DFT results

r2SCAN+rVV10 run on amorphous Si₃N₄ surface bearing 4.3 fluorine atoms and 4.3 NH groups per square nanometer, etch step (*N)SiF3 + CHF3(g) → *N(CHF2) + SiF4(g) (CHF3 breaking the last Si-N back bond; once the site has reacted with 2 HF), Si center with bond distances of 1.57, 1.58 and 1.58 Å to F and 1.67 Å to N before reaction, 1.67 Å bond cleaved, 1.16 nm² simulation cell (remark: not checked against measurements; one patch of a glass that a learned potential made; one site of one small amorphous model; the surface is metastable, as it has a lower form) finished: adsorption energy before reaction (negative if bound) = -0.43 eV
RPBE//r2SCAN+rVV10 run on (101)-oriented alpha-cristobalite SiO₂ with a silanol number of 4.9 OH/nm2 (all single silanols), reaction O-BCl(OH)* + H2O → O-B(OH)2* + HCl (co-reactant's ligand exchange; following O-H* + BCl3 → O-BCl2* + HCl and then O-BCl2* + H2O → O-BCl(OH)* + HCl; the grafted B is bonded to one O of the surface), lateral cell size 1.63 nm² (remark: not checked against measurements) finished: adsorption energy before reaction (negative if bound) = -0.38 eV, reaction energy (from the separated reactants to the separated products) = -0.37 eV, reaction energy (from the separated reactants to the adsorbed products, before desorption) = -0.47 eV, desorption energy of the gaseous product = 0.10 eV
rev-vdW-DF2//r2SCAN+rVV10 run on H-Si(110) surface with each top Si atom singly terminated, etch step (*Si)(*SiH)2Si(NH2) + HF(g) → (*Si)(*SiH)SiF(NH2) + *SiH2 (HF breaking the Si-Si chain bond), 1.25 nm² slab model (remark: not checked against measurements) finished: adsorption energy before reaction (negative if bound) = -0.52 eV, reaction energy (from the separated reactants to the product) = -0.01 eV, reaction energy (from the separated reactants to the product, at the best site found) = -0.09 eV
RPBE//r2SCAN+rVV10 run on H-passivated Ge(001)-(2×1), reaction GeCl2(g) + H* → GeHCl2* (insertion in a surface bond) at a surface Ge atom, lateral cell area of 2.56 nm² (remark: not checked against measurements) finished: adsorption energy before reaction (negative if bound) = 0.21 eV, reaction energy (from the separated reactants to the product) = -0.31 eV